Relaxed structures from a DFT study of Pt on Si's site next to Se on Si's site in Si (Fd-3m)

They can include metastable forms and reference structures, such as a clean host or a free molecule. Learned potentials proposed many of the starting structures, and made any amorphous part.

A periodic cell (PtSeSi254), relaxed in DD-r2SCAN (8.5% exact exchange):
256
Lattice="-10.8755 10.8755 10.8755 10.8755 -10.8755 10.8755 10.8755 10.8755 -10.8755" pbc="T T T"
Si 8.165 10.883 -8.164
Si 6.819 9.516 -6.797
Si 8.175 8.157 -5.439
Si 5.439 16.307 -5.438
Si 6.835 6.79 -4.071
Si 12.235 6.804 -4.085
Si 9.525 9.52 -4.074
Si 6.791 12.226 -4.08
Si 4.184 9.537 -3.997
Si 10.879 2.714 -2.712
Si 2.749 5.387 -2.669
Si 8.176 5.426 -2.707
Si 13.592 5.448 -2.729
Si 5.491 8.123 -2.676
Si 10.88 8.158 -2.716
Si 8.164 10.88 -2.719
Si 5.435 13.593 -2.73
Si 14.962 1.367 -1.361
Si 6.802 4.075 -1.356
Si 12.24 4.094 -1.374
Si 9.527 6.797 -1.352
Si 14.946 6.8 -1.356
Si 1.358 9.511 -1.36
Si 4.076 12.219 -1.388
Si 6.794 14.953 -1.362
Si 4.072 17.664 -1.367
Si 9.52 1.354 -1.349
Si 1.354 4.053 -1.334
Si 4.087 6.791 -1.336
Si 6.825 9.523 -1.338
Si 10.879 0.011 0.023
Si 2.72 2.704 0.015
Si 8.155 2.715 0.004
Si 13.597 2.743 -0.023
Si 0.002 5.444 -0.001
Si 5.446 5.43 0.013
Si 10.879 5.432 0.004
Si 2.72 8.159 0.004
Si 8.172 8.152 0.015
Si 13.589 8.156 0.007
Si 5.435 10.876 -0.006
Si 2.715 13.58 -0.021
Si 5.433 16.311 -0.003
Si 2.715 19.025 -0.007
Si 14.973 -1.297 1.344
Si 6.767 1.37 1.349
Si 12.271 1.383 1.339
Si 17.686 1.371 1.349
Si 4.073 14.943 1.346
Si 1.357 17.657 1.343
Si 9.489 -1.342 1.37
Si 1.355 1.351 1.368
Si -1.355 4.085 1.358
Si 4.069 4.081 1.366
Si 9.519 4.072 1.364
Si 14.962 4.082 1.352
Si 1.357 6.802 1.362
Si 6.802 6.797 1.368
Si 12.235 6.793 1.365
Si 4.081 9.518 1.361
Si 9.524 9.519 1.37
Si 1.359 12.231 1.352
Si 6.795 12.24 1.356
Si -1.357 20.389 1.356
Si 16.309 -2.674 2.713
Si 2.717 -0.003 2.722
Si 8.114 0.016 2.702
Si 13.623 0.049 2.687
Si 0.002 2.724 2.72
Si 5.424 2.725 2.723
Si 10.879 2.701 2.706
Si 16.354 2.753 2.712
Si 2.714 5.444 2.723
Si 8.158 5.432 2.722
Si 13.598 5.43 2.719
Si -2.7 5.457 2.719
Si 0.003 8.167 2.72
Si 5.438 8.157 2.722
Si 10.877 8.152 2.725
Si 2.716 10.874 2.718
Si 8.153 10.877 2.717
Si 0 13.591 2.714
Si 5.425 13.585 2.717
Si -2.712 16.313 2.714
Si 2.715 16.304 2.709
Si 0.004 19.026 2.71
Si 10.795 -2.568 2.871
Pt 12.329 -1.322 4.03
Si 14.982 1.386 4.018
Si 9.468 -4.063 4.07
Si 1.357 -1.359 4.078
Si 6.78 -1.357 4.076
Si -1.356 1.363 4.081
Si 4.069 1.363 4.083
Si 9.49 1.35 4.056
Si -4.052 4.102 4.075
Si 1.357 4.083 4.083
Si 6.789 4.08 4.08
Si 12.232 4.064 4.068
Si -1.349 6.81 4.081
Si 4.076 6.801 4.082
Si 9.515 6.792 4.082
Si 14.956 6.792 4.076
Si -4.077 9.514 4.078
Si 1.364 9.517 4.081
Si 6.798 9.517 4.081
Si -1.351 12.225 4.076
Si 4.073 12.229 4.08
Si -4.05 14.931 4.071
Si 1.36 14.948 4.075
Si 6.778 14.944 4.077
Si -1.35 17.668 4.074
Si 4.069 17.669 4.072
Si 10.808 -0.147 5.275
Si 2.717 -2.715 5.434
Si 0.004 0.01 5.443
Si 5.428 0.002 5.439
Si 16.31 0.008 5.393
Si -2.719 2.72 5.438
Si 2.715 2.727 5.445
Si 8.148 2.714 5.428
Si 13.598 2.687 5.406
Si -0.002 5.442 5.444
Si 5.433 5.44 5.441
Si 10.878 5.426 5.432
Si -2.72 8.156 5.442
Si 2.719 8.159 5.444
Si 8.155 8.153 5.439
Si 13.595 8.151 5.436
Si -5.437 10.873 5.438
Si 0.002 10.869 5.443
Si 5.439 10.877 5.44
Si -2.703 13.579 5.443
Si 2.713 13.587 5.439
Si 0.005 16.31 5.437
Si 5.42 16.305 5.435
Se 13.685 -2.818 5.535
Si 8.111 -2.734 5.451
Si -5.384 16.269 5.472
Si 12.204 1.256 6.664
Si 9.521 -6.785 6.798
Si 6.764 -4.085 6.804
Si 4.07 -1.353 6.8
Si 9.477 -1.353 6.77
Si 1.357 1.376 6.813
Si 6.791 1.36 6.796
Si -1.362 4.081 6.806
Si 4.072 4.087 6.807
Si 9.516 4.062 6.785
Si 14.941 4.059 6.778
Si -4.08 6.794 6.801
Si 1.357 6.802 6.807
Si 6.794 6.794 6.802
Si 12.232 6.789 6.793
Si -1.36 9.513 6.804
Si 4.08 9.518 6.804
Si 9.524 9.514 6.786
Si -4.072 12.226 6.799
Si 1.36 12.229 6.803
Si 6.804 12.24 6.795
Si -6.789 14.929 6.803
Si -1.348 14.945 6.799
Si 4.07 14.95 6.796
Si 12.212 -4.177 6.894
Si 10.865 -2.69 8.137
Si 13.561 -0.012 8.121
Si 10.885 2.657 8.091
Si 13.594 5.424 8.144
Si 8.173 10.875 8.141
Si 8.149 -5.433 8.152
Si 5.421 -2.716 8.164
Si 2.715 0.01 8.165
Si 8.137 -0.007 8.161
Si 0.003 2.745 8.182
Si 5.434 2.722 8.158
Si -2.715 5.443 8.167
Si 8.16 5.427 8.152
Si 2.718 5.451 8.172
Si -5.443 8.154 8.154
Si 0.003 8.163 8.17
Si 5.438 8.157 8.165
Si 10.873 8.151 8.153
Si -2.716 10.873 8.164
Si 2.722 10.875 8.166
Si -5.429 13.58 8.165
Si 5.44 13.597 8.151
Si 6.799 -6.796 9.515
Si 9.522 -4.079 9.502
Si 1.36 -1.356 9.522
Si 6.782 -1.357 9.521
Si -1.358 1.368 9.521
Si 4.074 1.373 9.526
Si 9.514 1.352 9.496
Si 12.229 4.04 9.473
Si 6.794 4.081 9.517
Si -1.36 6.809 9.533
Si 4.065 6.817 9.539
Si 9.513 6.789 9.514
Si -4.087 9.514 9.515
Si 1.356 9.526 9.533
Si 6.819 9.52 9.497
Si 12.232 9.511 9.511
Si -6.806 12.228 9.514
Si 1.354 4.121 9.556
Si 10.878 5.413 10.85
Si 5.473 10.883 10.848
Si 8.168 -8.151 10.87
Si 5.44 -5.431 10.873
Si 8.16 -2.713 10.867
Si 0 0.005 10.879
Si 5.428 0.002 10.882
Si 10.871 0.002 10.868
Si -2.717 2.728 10.878
Si 2.715 2.739 10.89
Si 8.159 2.716 10.864
Si 5.434 5.448 10.877
Si 0.008 5.502 10.939
Si -2.729 8.166 10.88
Si 2.72 8.189 10.912
Si 8.156 8.156 10.875
Si -5.451 10.872 10.87
Si 6.805 -4.075 12.229
Si 4.075 -1.36 12.239
Si 9.516 -1.356 12.23
Si 1.36 1.366 12.239
Si 6.796 1.363 12.229
Si -1.363 4.096 12.242
Si 9.518 4.073 12.225
Si -4.086 6.797 12.234
Si 6.791 6.799 12.245
Si -6.806 9.511 12.232
Si 4.076 4.106 12.251
Si 1.326 6.928 12.341
Si 5.44 -2.72 13.593
Si 2.717 0.001 13.595
Si 8.154 0.001 13.592
Si -0.005 2.725 13.592
Si 5.436 2.724 13.594
Si -2.745 5.426 13.6
Si 2.685 5.472 13.607
Si -5.448 8.155 13.592
Si 4.186 6.713 14.933
Si 1.363 -1.362 14.953
Si -1.36 1.363 14.951
Si 4.082 1.357 14.951
Si 1.358 4.077 14.959
Si 0.002 -0.001 16.303
Si -2.716 2.726 16.308
Si 2.72 2.713 16.311
Si -0.012 5.455 16.284
Si 4.076 -1.363 17.669
Si 1.357 1.357 17.668
Si 2.714 -0.004 19.026
Si 0.002 2.719 19.027
Si -1.355 1.36 20.385
Si 0.001 -0.001 21.747

A periodic cell (PtSeSi254, charge +2), relaxed in r2SCAN:
256
Lattice="-10.8885 10.8885 10.8885 10.8885 -10.8885 10.8885 10.8885 10.8885 -10.8885" pbc="T T T"
Si 9.534 6.809 -6.798
Si 9.488 12.259 -6.795
Si 12.114 9.49 -6.67
Si 5.444 5.432 -5.433
Si 8.16 8.166 -5.443
Si 10.82 10.933 -5.376
Si 8.144 13.623 -5.432
Si 9.525 4.081 -4.081
Si 6.802 6.799 -4.079
Si 12.242 6.809 -4.09
Si 6.794 12.242 -4.081
Si 9.492 9.517 -4.048
Si 10.886 2.722 -2.722
Si 16.333 2.733 -2.734
Si 2.723 5.438 -2.716
Si 8.165 5.439 -2.721
Si 13.611 5.45 -2.728
Si 5.442 8.165 -2.722
Si 10.886 8.166 -2.717
Si 8.145 10.893 -2.701
Si 5.438 13.601 -2.725
Si 14.97 1.369 -1.369
Si 6.8 4.075 -1.356
Si 12.246 4.085 -1.365
Si 4.08 6.806 -1.361
Si 9.523 6.799 -1.358
Si 14.969 6.805 -1.36
Si 12.246 9.522 -1.352
Si 4.079 12.245 -1.361
Si 9.525 12.242 -1.351
Si 6.819 14.947 -1.375
Si 1.368 14.973 -1.359
Si 6.793 9.522 -1.349
Si 10.893 0.001 0
Si 2.746 2.719 0.007
Si 8.144 2.697 -0.004
Si 13.61 2.725 -0.005
Si 19.049 2.723 0
Si 5.446 5.448 -0.002
Si 10.877 5.432 0
Si 16.331 5.444 -0.001
Si 2.719 8.169 -0.005
Si 8.166 8.165 0.002
Si 13.607 8.16 0.004
Si 5.438 10.888 0.006
Si 10.888 10.884 0.007
Si 2.72 13.605 0
Si 8.169 13.601 0.006
Si 5.462 16.297 -0.018
Si 0.024 16.355 -0.004
Si 0.003 21.752 0.007
Si 1.226 1.496 1.324
Si 14.971 -1.358 1.364
Si 20.396 -1.356 1.366
Pt 4.027 -1.306 1.417
Si 6.773 1.301 1.363
Si 12.251 1.363 1.36
Si 17.685 1.364 1.356
Si 4.077 4.102 1.366
Si 9.511 4.064 1.365
Si 14.968 4.084 1.358
Si 1.358 6.814 1.356
Si 6.805 6.806 1.364
Si 12.24 6.796 1.363
Si 4.08 9.528 1.364
Si 9.526 9.524 1.364
Si 1.358 12.247 1.36
Si 6.804 12.245 1.365
Si -1.343 14.987 1.365
Si 4.09 14.962 1.354
Si 1.421 17.725 1.363
Si 10.893 -2.722 2.723
Si 8.179 -0.006 2.717
Si 13.609 0 2.723
Si 19.036 0.003 2.725
Si 5.437 2.719 2.698
Si 10.889 2.721 2.721
Si 16.326 2.721 2.719
Si 8.16 5.438 2.721
Si 13.608 5.442 2.72
Si 2.719 5.462 2.725
Si 0 8.172 2.719
Si 5.449 8.169 2.725
Si 10.884 8.161 2.722
Si -2.721 10.891 2.72
Si 2.721 10.89 2.723
Si 8.167 10.886 2.725
Si 0 13.609 2.721
Si 5.444 13.605 2.723
Si -2.717 16.339 2.721
Si 2.727 16.319 2.717
Si 0.003 19.061 2.698
Si -0.068 2.789 2.768
Se 2.565 0.156 2.878
Si 6.773 -1.359 4.023
Si 14.97 -4.092 4.092
Si 12.251 -1.363 4.086
Si 17.685 -1.366 4.086
Si 9.533 1.36 4.083
Si 14.97 1.358 4.081
Si 1.35 4.122 4.094
Si 6.801 4.076 4.09
Si 12.249 4.084 4.084
Si 17.683 4.084 4.076
Si -1.363 6.815 4.076
Si 4.088 6.814 4.086
Si 9.525 6.8 4.087
Si 14.968 6.805 4.079
Si 1.363 9.528 4.081
Si 6.813 9.529 4.092
Si 12.247 9.525 4.081
Si -1.363 12.249 4.084
Si 4.084 12.247 4.086
Si -4.079 14.973 4.087
Si 1.361 14.966 4.083
Si 4.119 1.496 4.218
Si 10.886 -5.444 5.444
Si 2.746 -2.716 5.441
Si 8.144 -2.727 5.42
Si 13.61 -2.727 5.448
Si 5.437 -0.025 5.441
Si 10.889 -0.001 5.444
Si 16.326 -0.004 5.444
Si 8.169 2.719 5.441
Si 13.607 2.717 5.439
Si 5.444 5.449 5.446
Si 10.888 5.444 5.446
Si 16.327 5.441 5.435
Si -2.72 8.171 5.435
Si 2.725 8.172 5.444
Si 0.005 10.891 5.439
Si 5.449 10.888 5.448
Si -2.723 13.61 5.446
Si 2.723 13.609 5.444
Si 0.003 16.329 5.441
Si 2.676 2.789 5.512
Si -0.013 5.466 5.457
Si 8.178 8.165 5.455
Si 9.525 -6.804 6.803
Si 6.8 -4.078 6.798
Si 12.246 -4.088 6.807
Si 4.077 -1.356 6.824
Si 9.511 -1.357 6.786
Si 14.968 -1.365 6.807
Si 1.35 1.371 6.844
Si 6.801 1.368 6.799
Si 12.249 1.362 6.806
Si -1.362 4.084 6.806
Si 4.093 4.118 6.84
Si 9.529 4.084 6.807
Si 14.975 4.073 6.795
Si -4.07 6.791 6.781
Si 1.367 6.815 6.807
Si 6.811 6.808 6.809
Si 12.256 6.807 6.807
Si -1.351 9.523 6.795
Si 4.086 9.53 6.807
Si 9.546 9.531 6.821
Si -4.085 12.242 6.807
Si 1.36 12.249 6.806
Si 6.809 12.253 6.807
Si -6.81 14.952 6.821
Si 4.078 14.987 6.786
Si -5.426 8.147 8.131
Si 8.165 -5.444 8.162
Si 5.446 -2.724 8.171
Si 10.877 -2.723 8.155
Si 2.719 0.003 8.185
Si 8.16 -0.001 8.16
Si 13.608 -0.002 8.165
Si -0.013 2.734 8.188
Si 5.444 2.723 8.172
Si 10.888 2.723 8.167
Si -2.72 5.441 8.164
Si 8.171 5.445 8.168
Si 13.61 5.428 8.15
Si 2.717 5.465 8.187
Si 0.009 8.171 8.163
Si 5.445 8.167 8.166
Si 10.913 8.162 8.189
Si -2.706 10.888 8.15
Si 2.724 10.891 8.165
Si 8.172 10.887 8.173
Si -5.44 13.586 8.189
Si 9.534 -9.521 9.532
Si 6.802 -6.802 9.521
Si 12.242 -6.812 9.532
Si 9.523 -4.08 9.521
Si 6.805 -1.359 9.528
Si 12.24 -1.36 9.519
Si 4.088 1.364 9.536
Si 9.525 1.364 9.523
Si 1.367 4.084 9.538
Si 6.811 4.087 9.531
Si -6.762 6.769 9.491
Si -1.337 6.791 9.514
Si 4.088 6.817 9.539
Si 9.534 6.81 9.533
Si -4.047 9.483 9.491
Si 1.365 9.53 9.528
Si 6.804 9.53 9.527
Si -1.363 12.242 9.529
Si -9.468 9.529 9.559
Si -6.808 12.189 9.559
Si 10.886 -5.439 10.888
Si 8.166 -2.721 10.888
Si 5.449 0.002 10.892
Si 10.884 0 10.884
Si 2.725 2.721 10.895
Si 8.178 2.733 10.888
Si 0.009 5.441 10.894
Si 5.445 5.444 10.89
Si -2.688 8.147 10.87
Si -8.025 8.152 10.874
Si 2.722 8.172 10.895
Si 8.161 8.164 10.887
Si -5.43 10.747 10.874
Si 5.44 10.891 10.883
Si 9.492 -6.771 12.24
Si 6.793 -4.072 12.245
Si 9.526 -1.358 12.247
Si -1.351 4.073 12.246
Si -4.047 6.768 12.206
Si -1.352 9.52 12.242
Si 4.08 -1.358 12.25
Si 1.363 1.358 12.251
Si 6.813 1.369 12.251
Si 4.086 4.084 12.253
Si 1.365 6.805 12.253
Si 6.804 6.805 12.252
Si -5.43 8.151 13.469
Si 8.145 -5.424 13.615
Si 5.438 -2.716 13.611
Si 2.721 0 13.612
Si 0.005 2.717 13.614
Si 5.449 2.725 13.611
Si -2.706 5.428 13.611
Si 2.724 5.442 13.613
Si 5.44 8.16 13.613
Si -6.808 6.837 14.912
Si 6.804 -1.358 14.967
Si -1.363 1.362 14.972
Si 4.084 1.363 14.97
Si -4.085 4.085 14.964
Si 1.36 4.084 14.972
Si -1.363 6.807 14.964
Si 2.721 -2.722 16.328
Si 0 -0.001 16.332
Si 5.444 0.001 16.328
Si -2.723 2.723 16.333
Si 2.723 2.721 16.332
Si -5.44 5.466 16.308
Si 4.09 -1.369 17.684
Si 1.361 1.36 17.688
Si 2.727 -0.006 19.041
Si 0.003 2.719 19.052

A periodic cell (PtSeSi254, charge +1, net moment 1 μB), relaxed in r2SCAN:
256
Lattice="-10.8885 10.8885 10.8885 10.8885 -10.8885 10.8885 10.8885 10.8885 -10.8885" pbc="T T T"
Si 9.531 9.53 -9.522
Si 8.162 10.881 -8.163
Si 9.536 12.231 -6.808
Si 8.152 8.156 -5.452
Si 10.82 5.487 -5.355
Si 16.324 5.45 -5.414
Si 5.442 10.885 -5.443
Si 10.893 10.867 -5.416
Si 8.175 13.597 -5.441
Si 14.905 4.137 -4.057
Si 6.797 6.797 -4.079
Pt 12.304 6.803 -4.139
Si 9.564 9.442 -4.079
Si 4.081 9.527 -4.08
Si 6.822 12.225 -4.083
Si 4.092 14.962 -4.083
Si 10.878 2.725 -2.713
Si 16.307 2.753 -2.718
Si 8.137 5.424 -2.71
Si 13.518 5.49 -2.653
Si 10.905 7.996 -2.735
Si 5.44 8.164 -2.722
Si 2.722 10.891 -2.716
Si 8.193 10.851 -2.727
Si 5.456 13.596 -2.723
Si 2.725 16.327 -2.726
Si 9.524 1.359 -1.358
Si 14.966 1.368 -1.359
Si 20.411 1.362 -1.363
Si 6.784 4.073 -1.351
Si 4.079 6.809 -1.359
Si 12.245 9.444 -1.395
Si 1.361 9.535 -1.352
Si 6.809 9.518 -1.363
Si 9.533 12.229 -1.367
Si 4.086 12.251 -1.355
Si 1.363 14.971 -1.361
Si 6.81 14.962 -1.363
Si 12.235 4.065 -1.325
Si 9.503 6.762 -1.337
Si 14.965 6.786 -1.338
Si 10.893 0.002 -0.002
Si 16.331 0.003 -0.001
Si 2.725 2.739 -0.018
Si 8.165 2.723 0.001
Si 13.61 2.711 0.019
Si 0 5.444 0.004
Si 5.436 5.448 0.004
Si 10.875 5.424 0.03
Si 2.72 8.17 0.005
Si 8.158 8.159 0.008
Si 13.618 8.157 0.016
Si 0.001 10.9 0.012
Si 5.447 10.886 -0.001
Si 10.893 10.853 -0.025
Si 2.721 13.617 0.007
Si 8.17 13.599 -0.004
Si 1.352 1.388 1.33
Si 1.363 17.697 1.343
Si 14.968 -1.359 1.359
Si 6.807 1.362 1.359
Si 12.25 1.353 1.373
Si 17.693 1.36 1.362
Si -1.363 4.082 1.363
Si 4.076 4.091 1.361
Si 9.516 4.073 1.383
Si 14.973 4.081 1.367
Si 1.358 6.809 1.363
Si 6.797 6.804 1.369
Si 12.245 6.797 1.369
Si 4.082 9.533 1.365
Si 9.529 9.518 1.357
Si 6.805 12.248 1.361
Si 1.359 12.269 1.38
Si 4.086 14.98 1.371
Si 8.186 0.011 2.71
Si 13.611 -0.006 2.729
Si 2.76 0.054 2.661
Si 0.001 2.72 2.724
Si 5.453 2.737 2.713
Si 10.893 2.719 2.73
Si 16.335 2.719 2.727
Si -2.716 5.442 2.731
Si 2.718 5.448 2.725
Si 8.162 5.448 2.731
Si 13.614 5.443 2.728
Si -0.002 8.169 2.723
Si 5.439 8.17 2.727
Si 10.888 8.164 2.726
Si -2.722 10.892 2.723
Si 2.721 10.898 2.727
Si 8.167 10.886 2.719
Si -0.004 13.64 2.746
Si 5.439 13.61 2.726
Si 2.691 16.338 2.73
Si -0.006 19.021 2.724
Si 1.329 -1.254 3.961
Si 6.842 -1.354 4.073
Si 12.251 -1.366 4.087
Si 17.684 -1.365 4.083
Si 4.091 1.388 4.075
Si 9.537 1.362 4.09
Si 14.971 1.36 4.086
Si -4.076 4.074 4.085
Si 1.357 4.086 4.083
Si 6.805 4.091 4.09
Si 12.252 4.084 4.088
Si -1.358 6.807 4.087
Si 4.08 6.808 4.086
Si 9.525 6.809 4.088
Si -4.081 9.529 4.086
Si 1.359 9.533 4.083
Si 6.801 9.533 4.084
Si 12.246 9.527 4.085
Si -1.363 12.257 4.088
Si 4.072 12.264 4.094
Si 9.521 12.251 4.08
Si 1.334 15.023 4.147
Si 6.794 14.98 4.08
Si -1.384 17.674 4.089
Se 2.86 -2.595 5.306
Si 8.183 -2.723 5.442
Si 13.611 -2.724 5.445
Si 10.894 -0.002 5.448
Si 5.505 0.054 5.406
Si 2.723 2.73 5.443
Si 8.184 2.739 5.441
Si 13.612 2.721 5.447
Si -5.438 5.438 5.446
Si 0 5.445 5.448
Si 5.441 5.448 5.448
Si 10.892 5.449 5.444
Si -2.72 8.167 5.445
Si 2.722 8.171 5.444
Si 8.161 8.17 5.446
Si 13.61 8.164 5.443
Si 0.001 10.895 5.445
Si 5.438 10.898 5.445
Si 10.882 10.891 5.444
Si -2.742 13.599 5.445
Si 2.708 13.632 5.457
Si 6.823 -4.079 6.803
Si 12.249 -4.082 6.804
Si 9.535 -1.361 6.81
Si 4.205 -1.254 6.837
Si 1.365 1.365 6.801
Si 6.836 1.388 6.814
Si 12.252 1.361 6.809
Si -1.359 4.078 6.805
Si 4.083 4.086 6.809
Si 9.536 4.093 6.81
Si -4.079 6.802 6.803
Si 1.364 6.807 6.802
Si 6.803 6.809 6.808
Si 12.251 6.806 6.805
Si -1.359 9.53 6.803
Si 4.083 9.533 6.807
Si 9.518 9.535 6.805
Si -4.096 12.241 6.805
Si 1.353 12.258 6.813
Si 6.785 12.27 6.807
Si -1.397 14.953 6.819
Si 10.887 -8.167 8.165
Si 8.171 -5.448 8.171
Si 13.61 -5.439 8.163
Si 5.442 -2.756 8.172
Si 10.892 -2.721 8.173
Si 2.694 -0.022 8.162
Si 8.172 -0.002 8.167
Si -0.003 2.716 8.169
Si 5.441 2.72 8.165
Si 10.889 2.722 8.167
Si -2.721 5.441 8.165
Si 2.718 5.445 8.166
Si 8.162 5.444 8.166
Si -5.442 8.164 8.161
Si 0.006 8.17 8.16
Si 5.443 8.169 8.168
Si 10.881 8.167 8.162
Si -2.721 10.891 8.161
Si 2.721 10.895 8.165
Si 8.154 10.9 8.165
Si -5.453 13.608 8.162
Si 6.803 -6.803 9.532
Si 12.245 -6.795 9.518
Si 9.528 -4.083 9.53
Si 6.799 -1.358 9.523
Si 4.085 1.343 9.519
Si 9.529 1.362 9.531
Si 1.361 4.078 9.525
Si 6.802 4.082 9.529
Si -6.8 6.8 9.519
Si -1.349 6.801 9.515
Si 4.079 6.807 9.524
Si 9.524 6.806 9.526
Si -4.077 9.526 9.516
Si 1.363 9.53 9.525
Si 6.805 9.532 9.53
Si 12.245 9.528 9.519
Si -6.812 12.251 9.517
Si 8.166 -8.168 10.89
Si 5.458 -5.447 10.907
Si 8.164 -2.724 10.887
Si 5.441 -0.007 10.893
Si 2.718 2.708 10.879
Si 8.164 2.72 10.888
Si -5.442 5.442 10.884
Si 0 5.441 10.887
Si 5.435 5.442 10.881
Si 10.883 5.44 10.884
Si -8.164 8.166 10.871
Si -2.701 8.171 10.867
Si 2.721 8.167 10.886
Si 8.167 8.164 10.891
Si -5.433 10.899 10.868
Si 10.887 10.887 10.883
Si 9.524 -1.357 12.249
Si 1.361 1.337 12.233
Si 6.804 1.36 12.25
Si -1.359 4.074 12.245
Si 4.081 4.074 12.242
Si -4.049 6.796 12.215
Si 1.363 6.802 12.245
Si 6.793 6.806 12.241
Si -6.796 9.535 12.212
Si -1.35 9.526 12.243
Si 6.813 -4.082 12.262
Si 4.083 -1.364 12.259
Si 9.522 4.085 12.251
Si -5.38 8.207 13.546
Si 5.448 -2.723 13.617
Si 2.72 -0.003 13.613
Si 0 2.708 13.599
Si 5.439 2.719 13.608
Si -2.718 5.442 13.608
Si 2.72 5.438 13.604
Si 8.148 5.441 13.596
Si 0.005 8.164 13.608
Si 5.438 8.165 13.606
Si -6.68 6.772 14.845
Si 4.087 -4.087 14.975
Si 4.08 1.36 14.972
Si 1.361 4.074 14.963
Si 6.799 4.081 14.97
Si -1.353 6.8 14.966
Si 4.079 6.802 14.967
Si 5.437 -0.006 16.332
Si -2.73 2.729 16.333
Si 2.719 2.721 16.331
Si 0.003 5.439 16.33
Si 5.439 5.443 16.329
Si 4.079 -1.366 17.692
Si 1.357 1.362 17.691
Si -1.361 4.083 17.691
Si 4.078 4.084 17.691
Si 2.718 -0.002 19.049
